First-principles data

Q: What does HSE06 ΔSCF on r²SCAN geometries give for an In atom (with a share of the trapped electrons; neighbours O at 2.07, 2.20, 2.24 and 2.31 Å; H at 2.30 Å; nearest metal In at 2.80 Å; 1.95 Å from the defect) at an O vacancy with one H 2.3 Å away (charge -1; as H on metal; the missing O was bonded to 3 In and 1 Ga; the metals nearest to the vacant site are In at 1.9 Å, In at 1.9 Å, Ga at 2.1 Å, In at 2.6 Å and Ga at 3.6 Å) in amorphous form of InGaZnO₄ (remark: not checked against measurements; a learned potential made the glass; it may ionize in a larger cell; metals trap two of the electrons, and in HSE06 such forms are almost never as stable as charge +1; without the cell's charged background, about 0.2 eV higher per unit of positive charge)?
A: The In 3d BE shift vs. mean In BE of the defect-free film is -0.22 eV.

Task: estimate the vdW-DF2 result for NiCp2 adsorbed on TiN(111), with a full layer of NH in the places of the next N (1.08 intact molecules per nm²) (remark: not checked against measurements; an idealized termination).
Answer: E_ads (negative for stable adsorption) -0.51 eV

Q: What does r²SCAN+rVV10 give for antipolar orthorhombic (Pbca) HfO2 with La on 12.5% of the cation sites and compensating vacancies on 3.12% of the O sites (clamped to the polar phase's (001) plane at -2% biaxial strain, in its own lowest orientation, one quasi-random Hf28La4O62 cell) (remark: not checked against measurements; the polar phase is strongly distorted)?
A: The energy relative to the polar orthorhombic Pca2_1 film is -34.2 meV per formula unit.

Task: estimate the r²SCAN result for the Se(S)–C(S) center in 2H-MoS₂ (2H polytype, at the measured lattice, charge 0, C3v symmetry, atom: the defect's C, with 3 Mo as neighbours).
Answer: Einstein frequency along the stiffest axis (all other atoms fixed) 611 cm^-1, Einstein-oscillator wavenumber ν̃_E for one atom vibrating along its second-stiffest axis in an otherwise rigid lattice 604 cm^-1 and lowest principal Einstein frequency of the atom with the rest of the lattice held fixed 553 cm^-1

Task: estimate the DD-r²SCAN result for the Ga(Si)–Al(Si) center in Si (μ_tot(q = 0) = 0 μB, μ_tot(q = -1) = 1 μB) (remark: from an extrapolated curve; such barriers missed their lab check, and real ones can be far lower).
Answer: classical electron-capture energy barrier from the crossing of the configuration-coordinate curves, initial charge 0 0.18 eV and classical h⁺ capture barrier (CCD curve crossing, q_initial = -1) 0.19 eV

Q: What does PBEsol on HSE06 geometries give for the Hᵢ–C(B) center in hexagonal BN (at the measured lattice, charge +1, spin 1/2, about C3v symmetry, nucleus: N with 1 C at 1.43 Å and 2 B at 1.47 Å, 2.03 Å from the atom with the most spin, mean of 3 alike) (remark: this charge is never the stable one)?
A: The isotropic part of the nitrogen-14 hyperfine tensor is 7.27 MHz, the axial part b of the ¹⁴N hyperfine interaction (A∥ = a_iso + 2b) is 7.33 MHz, the ¹⁴N NQCC is 2.45 MHz and the integrated spin magnetization in the atom's Voronoi volume is 0.136 electrons.

Task: estimate the transition-state theory on rev-vdW-DF2//r²SCAN+rVV10 result for the etch step *Ta + *OH + HF(g) + HF(g) → *Ta-F + HF(g) + H2O(g) (HF turning OH into H2O, with a second HF as the proton's relay) on a-Ta₂O₅ (4.7 OH/nm²) (at a site with one Ta that starts bonded to O at 1.88, O at 1.89, O at 1.90, O at 1.91 and O at 2.05 Å, 1.27 nm² cell) (remark: not checked against measurements; a barrierless path may exist; a higher saddle may lie on the way; a lower path may exist; one patch of a glass that a learned potential made; the products lie above the transition state; the surface is metastable, as it has a lower form).
Answer: log10 of the rate constant in s⁻¹ for reaction from the adsorbed state at 25 °C 3.8, log10 of the rate constant in s⁻¹ for reaction from the adsorbed state at 250 °C 7.7 and log10 of the rate constant in s⁻¹ for reaction from the adsorbed state at 600 °C 9.9

Q: What does PBEsol give for perovskite BaTiO₃ with 2 substitutional Gd_Ba and 1 V_Ba in 8 formula units (lowest-energy configuration found, zero stress, space group P4mm, pseudocubic axes with a ≤ b ≤ c) (remark: not checked against measurements; functionals give different forms of the perovskite cell)?
A: The unit-cell edge length a is 3.858 Å, the unit-cell dimension b is 3.858 Å, the unit-cell dimension c is 4.199 Å, the V/f.u. is 62.50 Å3 and the ⟨B–X–B⟩ angle (B = octahedral cation, X = bridging anion) is 160.9 degrees.

Q: What does DLPNO-CCSD(T)/CBS//B3LYP-D4 plus ωB97M-V/SMD solvation give for NH₃-assisted hydrolysis of the Si–H bond of the silicon cluster model Si(SiH₃)₂F-H in aqueous solution (3 extra explicit H2O, [etchant] = 1 M, associative pathway) (remark: this method missed its lab check; the change with temperature is unreliable)?
A: The lg(k/s⁻¹) per bond from Eyring theory at 80 °C and c(etchant) = 1 mol/L is 1.3.

Task: estimate the LAK + defect scattering theory result for an added Lu atom in Al₂Lu [Fd-3m, no. 227] (Al-site kick-out, with the displaced Al kept in the cell) (remark: not checked against measurements; less reliable, as a host atom has left its site).
Answer: residual resistivity per atomic percent in the dilute limit 50.1 μΩ cm per at.%

Task: estimate the ωB97M-V/SMD//B3LYP-D4 result for the fourth transition state (TS4) of water attack on the Si-O bond of the SiO₂ model cluster Si(OH)₃-OSi(OH)₃ in aqueous solution (6 further explicit waters, in pure water, associative path; at this point: Si-O breaks).
Answer: bond order (Wiberg) of the Si–O linkage to the departing fragment 0.19, intrinsic atomic orbital partial charge on the central silicon atom 1.92 e and leaving O atom charge (IAO) -0.88 e

Q: What does HISS give for hydrogen interstitial (H_i) in a-In-Hf-Zn-O with In:Hf:Zn = 3:1:2 (site-averaged, Fermi level at the conduction band minimum (n-type limit), ½H₂ reference) (remark: a learned potential made the glass; not checked against measurements)?
A: The formation energy at charge +1 is -0.16 eV and the formation energy E_form at net charge -1, using only hydride-type structures at net charge -1 is 0.32 eV.

Q: What does one-shot HSE06 on r²SCAN+rVV10 orbitals and geometries give for an m-ZrO₂ (-111) slab in vacuum (P21/c, 3 cation layers) (with 4 adsorbed H₂O per face in a 44 Å² surface unit cell) (remark: not checked against measurements; some molecules are loosely bound and turn easily; sensitive to the arrangement of H)?
A: The change in ionization potential relative to the bare film (from the bulk VBM, averaged over both surfaces) is -1.54 eV.

Q: What does r²SCAN on HSE06 geometries give for Sc on Al's site next to interstitial N in wurtzite AlN [P63mc] (charge +2, spin 1/2, about Cs symmetry, nucleus: N with 4 Al at 1.84 to 1.91 Å, 3.02 Å from the atom with the most spin, mean of 2 alike)?
A: The integrated spin magnetization in the atom's Voronoi volume is 0.017 electrons.

Task: estimate the r²SCAN on HSE06 geometries result for the Ta(Hf)–Si(Hf) center in HfO₂ [Pca2₁, no. 29] (charge -2, spin 1/2, about C1 symmetry, nucleus: O with 1 Ta at 1.99 Å and 2 Hf at 2.05 to 2.15 Å, 1.99 Å from the atom with the most spin) (remark: the electron may be partly the host's own).
Answer: ¹⁷O NQCC 1.67 MHz and integrated spin magnetization in the atom's Voronoi volume 0.028 electrons

Q: What does HISS give for a Si dangling bond (backed by three O) with added Cl near the interface of SiO2 on Si0.75Ge0.25(001) strained to Si (distance from interface 2 into the amorphous SiO₂: 3.6 Å) (remark: one site in one model; the site was built around H, so may be tight; a lower structure may be missing; not checked against measurements)?
A: The chlorine binding energy (positive when bound, relative to the free atom) for a charge-conserving reaction at q = 0 is 4.95 eV, the chlorine binding energy referenced to the free atom (Fermi energy at the Si₀.₇₅Ge₀.₂₅ valence-band maximum, positive if favourable) is 4.94 eV, the E_bind(Cl) (isolated-atom reference, exothermic positive, E_F at midgap of Si₀.₇₅Ge₀.₂₅) is 4.95 eV and the energy cost of removing the bound Cl as a free atom with E_F at the conduction band edge of Si₀.₇₅Ge₀.₂₅ is 4.95 eV.